DFT-HSE06 predicts that a substitutional beryllium impurity at the germanium site in alpha-quartz GeO2 has a zero-phonon line for electron capture in charge state -1 of 2.40 eV, a d_FC (electron capture, initial charge state -1) of 1.13 eV, a mean energy of the phonons coupled to electron capture by a center of charge -1 of 82 meV, a lower bound on the HR factor for electron capture at charge -1 of 13.9, a classical electron capture barrier for charge state -1 of 0.35 eV and an emission maximum assuming radiative electron capture by a center of charge -1 of 1.27 eV.
r2SCAN+rVV10 gives the reaction Zr* + 4 F* + NMe3(g) → Zr vacancy + ZrF4(NMe3)(g) at a top Zr atom (originally bonded to 6 F) on β-ZrF4(100) slab (surface unit cell of 1.54 nm²) (remark: not checked against measurements) an overall reaction energy per atom removed of 2.22 eV.
ωB97M-V//ωB97X-D3(BJ) predicts that the gas-phase dissociative ionization e⁻ + CoCp(NCMe) → Co(NCMe)⁺ + Cp + 2 e⁻ (NCMe: acetonitrile) (remark: not checked against measurements; a ground state's spin is unsure) has a 0 K thermochemical threshold energy of 9.16 eV.
PBEsol on HSE06 geometries gives a substitutional magnesium impurity at the silicon site neighboring a silicon-on-carbon antisite defect in 4H-SiC (space group P6_3mc) (4H polytype, charge -1, spin 1/2, on the quasi-cubic site of C and the quasi-cubic site of Si, about C3v symmetry, nucleus: Si with 4 C at 1.90 to 1.91 Å, 3.26 Å from the atom with the most spin) a net unpaired spin inside the atomic Voronoi polyhedron of 0.006 electrons.
ωB97M-V/SMD//B3LYP-D4 predicts that the first-formed intermediate in the aqueous reaction of HF2⁻ with the Sc2O3 model cluster ScF2(H2O)-OSc(OH)2(H2O) that breaks the scandium–oxygen bond (3 further explicit waters, etchant at 1 mol/L, a path on which the metal first binds the new group; at this point: with the bond whole and a new group other than water on the metal) has a Sc-O Wiberg bond order (bond to the leaving group) of 0.41, a central Sc atomic charge (IAO) of 1.41 e and an intrinsic atomic orbital (IAO) charge of the departing oxygen of -0.87 e.
DFT-r2SCAN predicts that a Ga atom (with a share of the trapped electrons; neighbours O at 1.86, 1.87 and 1.95 Å; nearest metal In at 2.58 Å; 2.98 Å from the defect) at interstitial H (charge -1; as a hydroxyl; nearest metals Zn at 2.5 Å, Ga at 2.5 Å, Zn at 2.6 Å, Ga at 2.7 Å and Zn at 2.8 Å) in a-InGaZnO (In:Ga:Zn = 1:1:2) (remark: such values missed their lab check; a learned potential made the glass; metals trap two of the electrons, and in HSE06 such forms are almost never as stable as charge +1; includes a lasting rearrangement of the glass) has a ⁷¹Ga quadrupole coupling C_Q (eQV_zz/h) of 18.7 MHz and an asymmetry parameter of the nuclear quadrupole interaction of 0.55.
PBE0-D3(BJ)//ωB97X-D3(BJ) gives the gas-phase dissociation MnCp(CO)(PH3) → MnCp(PH3) + CO (remark: not checked against measurements; a ground state's spin is unsure) a dissociation energy at 0 K of 1.25 eV.
ωB97X-D3(BJ) predicts that gaseous Ta(SiH3NC(CH3)3)(N(CH3)2)3(SiH3) has a dipole moment of 2.22 D.